{"compound": "Zr₂Ta₂Au", "space_group": "I4/mmm, no. 139", "method": "PBEsol", "calculated bandgap [eV]": 0.00}
{"compound": "Ag₂InGaBr₄I₄", "space_group": "P1, no. 1", "method": "r2SCAN+D3(BJ)-ATM", "orientationally averaged effective hole mass (harmonic average) [m₀]": 1.479}
{"compound": "HfMnPdRh", "space_group": "F-43m", "method": "PBEsol", "remark": "without LO-TO splitting", "ω_max(Γ) [cm⁻¹]": 194}
{"compound": "Au₂In₃", "space_group": "P3̄m1, no. 164", "method": "r2SCAN", "formation energy [eV atom⁻¹]": -0.23}